DFT results

formula; case; functional; remark; result
a-Si3N4 with 4.3 NH2/nm² and 4.3 NH/nm²; reaction N-H* + Mo(MeCp)(CO)2(NO) → N-Mo(CO)2(NO)* + MeCpH (Mo(MeCp)(CO)2(NO) = dicarbonyl(methylcyclopentadienyl)(nitrosyl)molybdenum), 1.16 nm² cell, gas at 10 Pa; transition-state theory on optB88-vdW//r²SCAN+rVV10; "r2SCAN+rVV10 missed its lab check on sticking probabilities; its edge-sharing tetrahedra may be unusually reactive; one patch of a glass that a learned potential made; the slab has a lower form; with estimated vibrations"; "log10 of the net rate per site in s⁻¹, ignoring competing reactions (150 °C) -7.1; log10 of the net rate per site in s⁻¹, ignoring competing reactions (250 °C) -6.2; log10 of the net rate per site in s⁻¹, ignoring competing reactions (350 °C) -5.5; log10 of the net rate per site in s⁻¹, ignoring competing reactions (450 °C) -5.1"
methylated a-SiO2 slab modeling SiOCH, bearing 2.8 Si-CH3 groups and 1.4 OH groups per nm²; "reaction [C2H3O2]* + Ru(PhEt)(Et-chd) → [C2H3O2]Ru(PhEt)* + Et-chd (Ru(PhEt)(Et-chd) = (1-ethyl-1,4-cyclohexadiene)(ethylbenzene)ruthenium) at a full inhibitor layer of acetic acid (bound by AcOH + OH* → C2H3O2* + H2O; 0.7 per nm²), 1.45 nm² cell, gas at 10 Pa"; transition-state theory on ωB97M-V//r²SCAN+rVV10; "not checked against measurements; crowded by its periodic images; no saddle was found; one patch of a glass that a learned potential made; the products lie above the transition state; the slab may have a lower form; with estimated vibrations"; "log10 of the net rate per site in s⁻¹, ignoring competing reactions (150 °C) -30.1; log10 of the net rate per site in s⁻¹, ignoring competing reactions (250 °C) -24.3; log10 of the net rate per site in s⁻¹, ignoring competing reactions (350 °C) -20.4"
amorphous Al2O3 with 7.2 OH/nm²; reaction OH* + triazole → C2H2N3* + H2O (triazole = 1,2,4-triazole), 1.11 nm² cell, gas at 10 Pa; transition-state theory on optB88-vdW//r²SCAN+rVV10; "r2SCAN+rVV10 missed its lab check on sticking probabilities; a lower path may exist; includes a surface proton's move; one patch of a glass that a learned potential made; other bonds change too; the slab has a lower form"; "log10 of the net rate per site in s⁻¹, ignoring competing reactions (150 °C) -4.3; log10 of the net rate per site in s⁻¹, ignoring competing reactions (250 °C) -0.5; log10 of the net rate per site in s⁻¹, ignoring competing reactions (350 °C) 0.2; log10 of the net rate per site in s⁻¹, ignoring competing reactions (450 °C) 0.2"
amorphous HfO2 with 6.7 OH per nm²; "reaction O-H* + Ru(tmm)(CO)3 → O-Ru(CO)3(tmm·H)* (Ru(tmm)(CO)3 = tricarbonyl(trimethylenemethane)ruthenium) at a full inhibitor layer of (dimethylamino)trimethylsilane (bound by SiMe3(NMe2) + H* → SiC3H9* + C2H7N; 2.5 per nm²), 1.19 nm² cell, gas at 10 Pa"; transition-state theory on ωB97M-V//r²SCAN+rVV10; "not checked against measurements; from a constrained structure, not a true saddle; one patch of a glass that a learned potential made; the product can fall back, so it assumes a further step that takes 1 s; with estimated vibrations"; "log10 of the net rate per site in s⁻¹, ignoring competing reactions (150 °C) -20.4; log10 of the net rate per site in s⁻¹, ignoring competing reactions (250 °C) -17.8; log10 of the net rate per site in s⁻¹, ignoring competing reactions (350 °C) -17.2"
bare ruthenium(0001); "reaction HfCl4 → HfCl3* + Cl* at a full inhibitor layer of benzotriazole (bound by benzotriazole → C6H5N3*; 1.9 per nm²), less one molecule per cell,, 1.57 nm² cell, gas at 10 Pa"; transition-state theory on optB88-vdW//r²SCAN+rVV10; "not checked against measurements; the product can fall back, so it assumes a further step that takes 1 s; with estimated vibrations"; "log10 of the net rate per site in s⁻¹, ignoring competing reactions (150 °C) -0.7; log10 of the net rate per site in s⁻¹, ignoring competing reactions (250 °C) -0.4; log10 of the net rate per site in s⁻¹, ignoring competing reactions (350 °C) -0.3"
bare copper(111); "reaction HfCp(NMe2)3 → Hf(C5H5)(NMe2)2* + NMe2* (HfCp(NMe2)3 = (cyclopentadienyl)tris(dimethylamido)hafnium) at a full inhibitor layer of benzotriazole (bound by benzotriazole → C6H4N3* + ½ H2; 4.7 per nm²), less one molecule per cell,, 1.48 nm² cell, gas at 10 Pa"; transition-state theory on r²SCAN+rVV10; "not checked against measurements; a surface atom is drawn up, over an unknown barrier; from a constrained structure, not a true saddle; the final products' energy is unknown; the inhibitors move aside, over an unknown barrier; with estimated vibrations"; "log10 of the net rate per site in s⁻¹, ignoring competing reactions (150 °C) -34.6; log10 of the net rate per site in s⁻¹, ignoring competing reactions (250 °C) -29.1; log10 of the net rate per site in s⁻¹, ignoring competing reactions (350 °C) -25.3"
amorphous MoO3, OH coverage 4.1 nm⁻² (native MoOx model); "reaction [C4H9S]* + HfCl4 → Cl* + [C4H9S]HfCl3 at a full inhibitor layer of butanethiol (bound by BuSH + OH* → C4H9S* + H2O; 4.1 per nm²), 1.46 nm² cell, gas at 10 Pa"; transition-state theory on r²SCAN+rVV10; "not checked against measurements; from a constrained structure, not a true saddle; one patch of a glass that a learned potential made; the products lie above the transition state; the separated products may be too high; with estimated vibrations"; "log10 of the net rate per site in s⁻¹, ignoring competing reactions (150 °C) -8.5; log10 of the net rate per site in s⁻¹, ignoring competing reactions (250 °C) -7.0; log10 of the net rate per site in s⁻¹, ignoring competing reactions (350 °C) -6.0"
bare TiN(100); "reaction Ru(EtCp)(dmpd) → Ru(dmpd)* + EtCp* (Ru(EtCp)(dmpd) = (2,4-dimethylpentadienyl)(ethylcyclopentadienyl)ruthenium) at a full inhibitor layer of trimethoxy(propyl)silane (bound by Si(nPr)(OMe)3 → SiC5H13O2* + CH3O*; 1.7 per nm²), 1.78 nm² cell, gas at 10 Pa"; transition-state theory on rev-vdW-DF2//r²SCAN+rVV10; "not checked against measurements; a product has no bond to the surface, and might desorb; a spectator ligand has slipped on or left its metal; from a constrained structure, not a true saddle; its electronic state is in doubt; the product can fall back, so it assumes a further step that takes 1 s; with estimated vibrations"; "log10 of the net rate per site in s⁻¹, ignoring competing reactions (150 °C) -35.9; log10 of the net rate per site in s⁻¹, ignoring competing reactions (250 °C) -29.3; log10 of the net rate per site in s⁻¹, ignoring competing reactions (350 °C) -25.7"
bare W(110); "reaction Ru(EtCp)2 → Ru(EtCp)* + EtCp* (Ru(EtCp)2 = bis(ethylcyclopentadienyl)ruthenium) at a full inhibitor layer of trimethoxy(propyl)silane (bound by Si(nPr)(OMe)3 → SiC5H13O2* + CH2O* + ½ H2; 2.0 per nm²), 1.48 nm² cell, gas at 10 Pa"; transition-state theory on rev-vdW-DF2//r²SCAN+rVV10; "not checked against measurements; a structure isn't fully relaxed; from a constrained structure, not a true saddle; includes a rearrangement of the surface; the final products' energy is unknown; the inhibitors move aside, over an unknown barrier; with estimated vibrations"; "log10 of the net rate per site in s⁻¹, ignoring competing reactions (150 °C) -40.6; log10 of the net rate per site in s⁻¹, ignoring competing reactions (250 °C) -33.2; log10 of the net rate per site in s⁻¹, ignoring competing reactions (350 °C) -28.1"
amorphous TiO2 with 4.1 OH/nm²; reaction O-H* + Ru(cymene)(chd) → O-Ru(cymene)(chd·H)* (Ru(cymene)(chd) = (1,3-cyclohexadiene)(p-cymene)ruthenium), 1.46 nm² cell, gas at 10 Pa; transition-state theory on HSE06-D3(BJ)//r²SCAN+rVV10; "r2SCAN+rVV10 missed its lab check on sticking probabilities; a lower path may exist; one patch of a glass that a learned potential made; the product can fall back, so it assumes a further step that takes 1 s"; "log10 of the net rate per site in s⁻¹, ignoring competing reactions (150 °C) 2.4; log10 of the net rate per site in s⁻¹, ignoring competing reactions (250 °C) 0.8; log10 of the net rate per site in s⁻¹, ignoring competing reactions (350 °C) -1.8; log10 of the net rate per site in s⁻¹, ignoring competing reactions (450 °C) -3.8"
hydroxylated monoclinic ZrO2(-111), with 4.5 bridging OH per nm²; reaction O-H* + Hf(NEtMe)4 → O-Hf(NEtMe)3* + HNEtMe (Hf(NEtMe)4 = tetrakis(ethylmethylamido)hafnium), 1.33 nm² cell, gas at 10 Pa; transition-state theory on HSE06-D3(BJ)//r²SCAN+rVV10; "r2SCAN+rVV10 missed its lab check on sticking probabilities; includes a rearrangement of the surface; with estimated vibrations"; "log10 of the net rate per site in s⁻¹, ignoring competing reactions (150 °C) 4.1; log10 of the net rate per site in s⁻¹, ignoring competing reactions (250 °C) 4.1; log10 of the net rate per site in s⁻¹, ignoring competing reactions (350 °C) 4.0; log10 of the net rate per site in s⁻¹, ignoring competing reactions (450 °C) 4.0"